Crystal; Space group; System; Functional; Remark; Result
AlIn2ScN4; P2/m; neutral Sc on the In site (ScIn) (site 1 of 2), 32-atom host supercell; DFT-PBEsol; -; "calculated largest gap near EF 1.351 eV; calculated HOMO-LUMO gap 1.351 eV"
Ta4C2N(11-20) surface; R-3m; film thickness 7.8 Å; BEEF-vdW; doubtful: it includes the strain energy of another functional's geometry; E_surf 3.2 J/m^2